DFT results

PBEsol run on LaPd4Sn2 (I4/mcm), (101) surface, 11.7 Å film finished: DOS near E_F (about ±0.2 eV) = 0.559 states/eV per atom
PBEsol+SOC run on tetragonal ZnPt4Co (P4/mmm), (110) face, d_slab = 5.8 Å finished: DOS near E_F (about ±0.2 eV) = 1.162 states/eV per atom, maximum spin magnetic moment on a single atom = 2.024 μ_B, maximum on-site orbital magnetic moment (absolute value) = 0.150 μ_B
PBEsol run on Sc4Zr5 (I4/mmm) finished: DOS near E_F (about ±0.2 eV) = 1.332 states/eV per atom, isotropic shear modulus μ (Hill approximation) = 34.45 GPa, modulus of elasticity (Hill average) = 89.65 GPa, elastic constant C11 = 133.0 GPa, elastic constant C12 = 32.52 GPa, elastic constant C13 = 60.47 GPa
MVS run on cubic GaNiPdTi (F-43m), (110) face, d_slab = 6.4 Å finished: DOS near E_F (about ±0.2 eV) = 0.627 states/eV per atom
r2SCAN run on tetragonal ZnHf5 (P4/mmm), (110) face, d_slab = 6.7 Å finished: DOS near E_F (about ±0.2 eV) = 1.317 states/eV per atom
HISS run on fcc palladium finished: DOS near E_F (about ±0.2 eV) = 1.371 states/eV per atom, average band velocity magnitude at E_F = 3.921 10⁵ m/s
r2SCAN+SOC run on Sc5As4S (I4/m), (100) surface, 8.5 Å film finished: DOS near E_F (about ±0.2 eV) = 0.297 states/eV per atom
HISS run on ScNiC2, (100) film, about 8 Å thick, with Cu for the outermost Ni finished: DOS near E_F (about ±0.2 eV) = 0.248 states/eV per atom, spin polarisation of the electronic states near the Fermi level = 2.50 %, maximum spin magnetic moment on a single atom = 0.133 μ_B
r2SCAN+D3(BJ) run on Cu2Sb2S5 (C2/m) finished: DOS near E_F (about ±0.2 eV) = 0.555 states/eV per atom
r2SCAN run on orthorhombic WNb11 (Immm), (001) face, d_slab = 4.9 Å finished: DOS near E_F (about ±0.2 eV) = 0.769 states/eV per atom
PBEsol run on orthorhombic Rh3Sr2Sb4 (Fmmm), (001) face, d_slab = 19.9 Å finished: DOS near E_F (about ±0.2 eV) = 0.512 states/eV per atom
r2SCAN run on HfZrSn (P-62m), (10-10) surface, 20.0 Å film finished: DOS near E_F (about ±0.2 eV) = 0.680 states/eV per atom
PBEsol run on NP-SnPdLa, (001) face, d_slab = 11.9 Å finished: DOS near E_F (about ±0.2 eV) = 0.628 states/eV per atom
PBEsol run on tetragonal ScSrAs (I4/mmm), (100) face, d_slab = 4.4 Å finished: DOS near E_F (about ±0.2 eV) = 1.924 states/eV per atom
PBEsol run on tetragonal CoCr2 (I4/mmm) finished: DOS near E_F (about ±0.2 eV) = 0.737 states/eV per atom, average band velocity magnitude at E_F = 3.459 10⁵ m/s, elastic constant C11 = 561.9 GPa, elastic constant C12 = 87.55 GPa, elastic constant C13 = 193.7 GPa, elastic constant C33 = 466.7 GPa
optPBE-vdW run on cubic Co2TiSc (Fm-3m), (110) face, d_slab = 4.3 Å finished: DOS near E_F (about ±0.2 eV) = 1.018 states/eV per atom, maximum spin magnetic moment on a single atom = 0.000 μ_B
r2SCAN+SOC run on tetragonal MoNb2Hf (P4/mmm) finished: DOS near E_F (about ±0.2 eV) = 1.166 states/eV per atom, average band velocity magnitude at E_F = 4.192 10⁵ m/s
r2SCAN run on Sc4HfRu (P4/mmm), (110) surface, 6.8 Å film finished: DOS near E_F (about ±0.2 eV) = 1.408 states/eV per atom
vdW-DF-cx run on rhombohedral MoScO2 (R-3m), (11-20) face, d_slab = 7.6 Å finished: DOS near E_F (about ±0.2 eV) = 0.424 states/eV per atom
WC run on tetragonal InRh5Ta4 (P4/mmm) finished: DOS near E_F (about ±0.2 eV) = 0.730 states/eV per atom
r2SCAN run on Cu3AgPd2, (101)-oriented slab, ~8 Å slab cut parallel to {310} of the cubic parent structure, with Li occupying the outermost Cu sites finished: DOS near E_F (about ±0.2 eV) = 0.315 states/eV per atom
PBEsol run on cubic In2Pd (Fm-3m), (111) face, d_slab = 11.0 Å (remark: doubtful) finished: DOS near E_F (about ±0.2 eV) = 0.595 states/eV per atom
LDA run on Ca3Mg2Ag (P4/mmm) finished: DOS near E_F (about ±0.2 eV) = 0.805 states/eV per atom
HSE06 run on tetragonal Al2Cu4Ag (I4/mmm), (100) face, d_slab = 7.5 Å finished: DOS near E_F (about ±0.2 eV) = 0.302 states/eV per atom
PBEsol run on cubic Zn2CuRu (Fm-3m), (110) face, d_slab = 4.2 Å finished: DOS near E_F (about ±0.2 eV) = 0.726 states/eV per atom
vdW-DF3-opt1 run on W6Ni7 (R-3m), (10-11) surface, 12.1 Å film finished: DOS near E_F (about ±0.2 eV) = 1.162 states/eV per atom
AM05 run on Bi3Mn2, (0001)-oriented slab, with a thickness of about 9 Å finished: DOS near E_F (about ±0.2 eV) = 0.777 states/eV per atom, spin polarisation of the electronic states near the Fermi level = -12.14 %, maximum spin magnetic moment on a single atom = 4.149 μ_B
SOGGA run on orthorhombic Mo2TaTi (Cmcm), (001) face, d_slab = 9.0 Å finished: DOS near E_F (about ±0.2 eV) = 1.016 states/eV per atom
HSE06 run on monoclinic SnPd2BaSb (P21/m), (010) face, d_slab = 4.7 Å finished: DOS near E_F (about ±0.2 eV) = 0.597 states/eV per atom
mBEEF run on trigonal Bi2PtNi (P-3m1), (11-20) face, d_slab = 10.7 Å finished: DOS near E_F (about ±0.2 eV) = 0.543 states/eV per atom
PBEsol run on SrMgPtGa2 (Imm2), (100) surface, 6.5 Å film finished: DOS near E_F (about ±0.2 eV) = 0.625 states/eV per atom
r2SCAN+D3(BJ)-ATM run on tetragonal Pd2Sc3Mg (P4/mmm), (110) face, d_slab = 7.1 Å (remark: doubtful) finished: DOS near E_F (about ±0.2 eV) = 0.888 states/eV per atom